DFT results

* CH₄ adsorbate on non-crystalline SiO₂ with an areal density of 4.1 OH groups per nm², coverage 0.69 per nm², intact: ωB97M-V//r2SCAN+rVV10 (remark: the same calculation in r2SCAN+rVV10 missed its lab check; one small patch, and a learned potential made the glass; the surface is metastable, as it has a lower form) adsorption energy (negative if bound) -0.22 eV